Task: estimate the r2SCAN + Kubo-Greenwood on PBEsol geometries result for randomly distributed Mo_Ru substitutional defects in Ru (P6<sub>3</sub>/mmc) (concentration of 12.0 per 100 host sites, no thermal vibrations, isotropic average).
Answer: ρ<sub>0</sub> 15.0 uOhm cm and specific residual resistivity of the defects ρ<sub>0</sub>/c 1.3 μΩ cm per % of sites